monoclinic zirconium dioxide (space group #14), (Al_Zr + Ta_Zr) complex, charge +1, spin 1/2, about C1 symmetry, nucleus: Zr with 7 O at 2.04 to 2.36 Å, 2.36 Å from the atom with the most spin by r2SCAN on HSE06 geometries (remark: a lower, rearranged state exists; the isotropic part lacks core polarization; in a test radical the isotropic part was over 25% off the all-electron value) -> ⁹¹Zr anisotropic hyperfine coupling constant b (A∥ = a + 2b) 0.63 MHz